Calculated properties

According to HSE06 on r2SCAN geometries, a Ga atom (bonded to 5 O at 1.84 to 2.03 Å) in amorphous indium gallium zinc oxide with an atomic ratio of In:Ga:Zn = 1:4:1 (pristine structure from quench run 4) (remark: such values missed their lab check; a learned potential made the glass) has a quadrupole coupling C_Q of ⁷¹Ga of -8.5 MHz.
According to LAK on r2SCAN geometries, a Ga atom (bonded to 5 O; 2.40 Å from the defect) at interstitial H (charge -1; as a hydroxyl; nearest metals Ga at 2.4 Å, Ga at 2.6 Å, Ga at 2.8 Å, Ga at 2.8 Å and Ga at 2.9 Å) in amorphous Ga2O3 (remark: such values missed their lab check; a learned potential made the glass; metals trap two of the electrons) has a quadrupole coupling C_Q of ⁷¹Ga of 15.2 MHz.
At the LAK on r2SCAN geometries level, a Ga atom (bonded to 4 O; 2.91 Å from the defect) at interstitial H (charge -1; as H on metal; nearest metals Ga at 1.6 Å, Zn at 1.8 Å, Ga at 2.9 Å, Ga at 3.2 Å and Zn at 3.2 Å) in amorphous Ga-Zn oxide (Ga:Zn = 2:1) (remark: such values missed their lab check; a learned potential made the glass; usually not the lowest form at this charge) shows a quadrupole coupling C_Q of ⁷¹Ga of -15.0 MHz.
At the HSE06 on r2SCAN geometries level, a Ga atom (with a share of the trapped electrons; neighbours O at 1.89, 1.91 and 1.96 Å; nearest metal Ga at 2.50 Å; 1.57 Å from the defect) at an O vacancy (charge 0; the missing O was bonded to 3 Ga; nearest metals Ga at 1.6 Å, Ga at 1.6 Å, Ga at 2.9 Å, Zn at 3.7 Å and Ga at 3.7 Å) in amorphous GaZnO_x (Ga/Zn = 5/1) (remark: such values missed their lab check; a learned potential made the glass) shows a quadrupole coupling C_Q of ⁷¹Ga of -30.3 MHz and a field-gradient asymmetry η of 0.34.